First-principles data

With HSE06+D3(BJ), we obtain for Te<sub>2</sub>Se (Pnnm, No. 58) a calculated smallest direct gap of 0.789 eV.
Calculations on NaHgBiF<sub>6</sub> (P3, No. 143) with GW (G0W0@HSE06) yield a calculated smallest direct gap of 6.738 eV.
With DFT-HSE06, we obtain for Ge<sub>2</sub>STe (Cm, No. 8) (-1% (001) biaxial strain) a calculated smallest direct gap of 1.045 eV, an elastic strain energy of 0.857 meV/atom and an average of the two in-plane principal stresses (tension taken as positive) of -0.543 GPa.
Calculations on Cs4AuCuAs2 (C2/m) (+0.75% uniaxial strain along [100]) with DFT-HSE06 yield a calculated smallest direct gap of 1.702 eV.